formula, symmetry, theory, result
tetragonal BaCoZn2Ga, #123, DFT (r2SCAN), imaginary part of the interband dielectric function at 0.5 eV 11; imaginary part of the interband dielectric function at 0.75 eV 6.4; imaginary part of the interband dielectric function at 1 eV 14; imaginary part of the interband dielectric function at 1.25 eV 17; imaginary part of the interband dielectric function at 1.5 eV 17; imaginary part of the interband dielectric function at 2 eV 21
FeRuRh2, I4/mmm, DFT (r2SCAN), imaginary part of the interband dielectric function at 3 eV 20; imaginary part of the interband dielectric function at 5 eV 5.6
Ti3Rh4Zn, R-3m, DFT (r2SCAN), imaginary part of the interband dielectric function at 0.5 eV 50; imaginary part of the interband dielectric function at 0.75 eV 24; imaginary part of the interband dielectric function at 1 eV 20; imaginary part of the interband dielectric function at 1.25 eV 20; imaginary part of the interband dielectric function at 1.5 eV 18; imaginary part of the interband dielectric function at 2 eV 18
tetragonal Ta2VGa2, #127, DFT (r2SCAN), imaginary part of the interband dielectric function at 3 eV 14; imaginary part of the interband dielectric function at 5 eV 9.7
SrFe4P12, Im-3, DFT (r2SCAN), imaginary part of the interband dielectric function at 0.5 eV 28; imaginary part of the interband dielectric function at 0.75 eV 14; imaginary part of the interband dielectric function at 1 eV 5.4; imaginary part of the interband dielectric function at 1.25 eV 3.3; imaginary part of the interband dielectric function at 1.5 eV 5.2; imaginary part of the interband dielectric function at 2 eV 4.7
orthorhombic Sr3Pt2Zn9, #71, DFT (r2SCAN), imaginary part of the interband dielectric function at 0.5 eV 114; imaginary part of the interband dielectric function at 0.75 eV 60; imaginary part of the interband dielectric function at 1 eV 37; imaginary part of the interband dielectric function at 1.25 eV 27; imaginary part of the interband dielectric function at 1.5 eV 21; imaginary part of the interband dielectric function at 2 eV 13
Pd5Pt5In2, C2/m, DFT (r2SCAN), imaginary part of the interband dielectric function at 3 eV 11; imaginary part of the interband dielectric function at 5 eV 5.2
Ta3Mo2Pt, P4/mmm, DFT (r2SCAN), imaginary part of the interband dielectric function at 3 eV 16; imaginary part of the interband dielectric function at 5 eV 16